Calculated properties

Task: estimate the r2SCAN result for TaNb4V (P4/mmm, no. 123).
Answer: mean atomic volume 17.5 Å^3/atom

Q: What does r2SCAN give for MnPt8 (Immm)?
A: The nearest-neighbour Pt–Pt distance is 2.72 Å and the minimum manganese–platinum bond distance d_min is 2.73 Å.